Simulation summary

crystal, case, functional, remark, result
amorphous In-Ga-Zn oxide (In:Ga:Zn = 1:1:2), "Zn atom (bonded to 5 O at 1.95 to 2.44 Å), defect-free, quenched sample 1", DFT-r2SCAN, such values missed their lab check; a learned potential made the glass, ⁶⁷Zn quadrupole coupling constant (C_Q) -20.1 MHz; EFG asymmetry parameter η 0.25
amorphous InGaZnO4 (cooled at 270 K/ps), "Zn atom (bonded to 3 O; to 4 O without the defect; 2.52 Å from the defect) at an O vacancy holding two H (charge +2; as one H on metal and a hydroxyl; the missing O was bonded to 1 In, 1 Ga and 2 Zn; nearest metals Ga at 1.8 Å, In at 2.1 Å, Zn at 2.4 Å, Zn at 2.5 Å and In at 3.5 Å)", HSE06 on r²SCAN geometries, such values missed their lab check; a learned potential made the glass, ⁶⁷Zn quadrupole coupling constant (C_Q) 51.0 MHz
amorphous oxide with a metal composition of In:Ga:Zn = 1:3:6, "Zn atom (bonded to 4 O; 3.62 Å from the defect) at interstitial H (charge -1; as H on metal; nearest metals Ga at 1.6 Å, Zn at 2.1 Å, In at 2.7 Å, Zn at 3.2 Å and Ga at 3.3 Å)", DFT-r2SCAN, such values missed their lab check; a learned potential made the glass; usually not the lowest form at this charge; includes a lasting rearrangement of the glass, ⁶⁷Zn quadrupole coupling constant (C_Q) 32.9 MHz; EFG asymmetry parameter η 0.84
amorphous oxide of In and Zn in the atomic ratio 1:3, "Zn atom (bonded to 3 O and 1 H; to 4 O without the defect; 1.76 Å from the defect) at interstitial H (charge -1; as H on metal; nearest metals Zn at 1.6 Å, Zn at 1.8 Å, In at 2.2 Å, Zn at 2.6 Å and Zn at 3.4 Å)", DFT-r2SCAN, such values missed their lab check; a learned potential made the glass; usually not the lowest form at this charge; includes a lasting rearrangement of the glass, ⁶⁷Zn quadrupole coupling constant (C_Q) 25.1 MHz; EFG asymmetry parameter η 0.48
amorphous Ga-Zn oxide (Ga:Zn = 1:2), "Zn atom (bonded to 4 O; 3.67 Å from the defect) at an O vacancy holding two H (charge +2; as one H on metal and a hydroxyl; the missing O was bonded to 2 Ga and 1 Zn; nearest metals Ga at 1.8 Å, Ga at 1.9 Å, Zn at 2.3 Å, Zn at 2.7 Å and Zn at 3.6 Å)", HSE06 on r²SCAN geometries, such values missed their lab check; a learned potential made the glass, ⁶⁷Zn quadrupole coupling constant (C_Q) -26.0 MHz
amorphous In-Ga-Zn oxide (In:Ga:Zn = 5:1:6), "Zn atom (bonded to 5 O; to 4 O without the defect; 3.72 Å from the defect) at an O vacancy holding one H (charge -1; as H on metal; the missing O was bonded to 4 In; nearest metals In at 1.7 Å, In at 2.2 Å, In at 2.3 Å, In at 2.6 Å and In at 3.7 Å)", HSE06 on r²SCAN geometries, "such values missed their lab check; a learned potential made the glass; it may ionize in a larger cell; metals trap two of the electrons, and in HSE06 such forms are almost never as stable as charge +1", ⁶⁷Zn quadrupole coupling constant (C_Q) -26.7 MHz
amorphous oxide with a metal composition of In:Ga:Zn = 2:1:2, "Zn atom (bonded to 4 O; 2.90 Å from the defect) at interstitial H (charge -1; as a hydroxyl; nearest metals Zn at 2.4 Å, In at 2.5 Å, Zn at 2.7 Å, Zn at 2.7 Å and In at 2.9 Å)", DFT-r2SCAN, "such values missed their lab check; a learned potential made the glass; metals trap two of the electrons, and in HSE06 such forms are almost never as stable as charge +1; includes a lasting rearrangement of the glass", ⁶⁷Zn quadrupole coupling constant (C_Q) -9.6 MHz; EFG asymmetry parameter η 0.12
amorphous oxide with a metal composition of In:Ga:Zn = 1:3:2, "Zn atom (bonded to 4 O; to 5 O without the defect; 3.04 Å from the defect) at interstitial H (charge +1; as a hydroxyl; nearest metals Zn at 2.4 Å, Zn at 2.5 Å, In at 2.6 Å, Zn at 2.7 Å and Zn at 3.0 Å)", LAK on r²SCAN geometries, such values missed their lab check; a learned potential made the glass, ⁶⁷Zn quadrupole coupling constant (C_Q) -29.1 MHz
amorphous In-Ga-Zn oxide (In:Ga:Zn = 5:1:3), "Zn atom (bonded to 5 O at 1.98 to 2.17 Å), defect-free, quenched sample 2", HSE06 on r²SCAN geometries, such values missed their lab check; a learned potential made the glass, ⁶⁷Zn quadrupole coupling constant (C_Q) 19.2 MHz
amorphous oxide with a metal composition of In:Ga:Zn = 3:1:2, "Zn atom (bonded to 4 O; 2.93 Å from the defect) at an O vacancy (charge 0; the missing O was bonded to 2 In, 1 Ga and 1 Zn; nearest metals In at 1.5 Å, In at 1.7 Å, Ga at 2.3 Å, Zn at 2.9 Å and Ga at 3.4 Å)", LAK on r²SCAN geometries, such values missed their lab check; a learned potential made the glass; includes a lasting rearrangement of the glass, ⁶⁷Zn quadrupole coupling constant (C_Q) -28.4 MHz
amorphous oxide of In and Zn in the atomic ratio 1:1, "Zn atom (bonded to 4 O at 1.95 to 2.03 Å), pristine, quenched model 1", r²SCAN with semicore states, such values missed their lab check; a learned potential made the glass, ⁶⁷Zn quadrupole coupling constant (C_Q) -10.8 MHz